crystal & case & theory & remark & minimum Ni–Si bond length [angstrom] & longest Ni–Si bond length [angstrom] & surface–adsorbate Ni–C bond length [angstrom] \\
\hline
bare NiSi(010), in the setting Pnma, whose b is the shortest axis & surface Ni atom (bonded to 4 Si, and to C of the adsorbate; 0.3 Å above the adsorbate-free surface's top heavy atom) beside intact adsorbed CO, coverage 0.89 per nm² & r²SCAN+rVV10 & the thin slab distorts; the surface is metastable, as it has a lower form & 2.26 & 2.38 & 1.79 \\